| Formula | Space group | Theory | Electron occupation of the 3d subshell per scandium atom | DOS-weighted average of E − E_VBM over occupied Sc 3d states [eV] | Electron occupation of the 4s subshell per arsenic atom | DOS-weighted average of E − E_VBM over occupied As 4s states [eV] | Electron occupation of the 4p subshell per arsenic atom | DOS-weighted average of E − E_VBM over occupied As 4p states [eV] |
|---|---|---|---|---|---|---|---|---|
| monoclinic ScAsO3 | C2/c | r2SCAN meta-GGA | 1.1 | -3.25 | 1.4 | -6.55 | 1.7 | -3.57 |